formula & space group & measured & functional & result \\
\hline
intermetallic TbPt4Ag & Cmmm & - & DFT-r2SCAN & density 15.63 g/cm³; energy above competing phases 180 meV/atom; states at Fermi level 0.46 per eV per atom \\
C-type Tm$_{2}$Si$_{2}$O$_{7}$ & - & density 5.91 g/cm³ (type C (monoclinic), powder, X-ray density) & DFT-r2SCAN & density 6.09 g/cm³; energy above competing phases -26 meV/atom \\
beta-Ga2Se3 & Cc & Ga2Se3 (phase not stated): cohesive energy 3.37 eV per atom (heats of formation) & DFT-r2SCAN & density 4.95 g/cm³; energy above competing phases -21 meV/atom; cohesive energy 3.36 eV/atom \\
rhombohedral VHSe$_{2}$ & No. 160 & - & r2SCAN+rVV10 & density 5.77 g/cm³; energy above competing phases 30 meV/atom; cohesive energy 3.78 eV/atom \\